Computed values

Formula  Space group  System  Functional  Remark  Result  expt.
hexagonal CrSi<sub>2</sub>  -  +2.4% strain along [0001], no Poisson relaxation  LDA  -  electron effective mass 0.77 m_e  unstrained CrSi2 (C40, P6222): electron mass 12 m_e (density-of-states)
monoclinic IrPtNi<sub>2</sub>Si<sub>4</sub>  Pm  -  MACE-MPA-0 (machine-learned potential)  without LO-TO splitting  highest phonon wavenumber at q = 0 (without LO–TO splitting) 427 cm-1  -